Simulation summary

Formula & Space group & Theory & Calculated band gap E_g of an isolated single layer [eV] \\
\hline
Al₄O₃(AsO₄)₂ & R32 & r2SCAN+D4 & 4.35 \\
Li₃BC₂ & C2/m & vdW-DF-cx & 0.00 \\